Compound; Symmetry; Case; Functional; Theoretical minimum direct energy gap [eV]
MgCd5S2Te4; P3m1; at 3 GPa; HISS; 1.468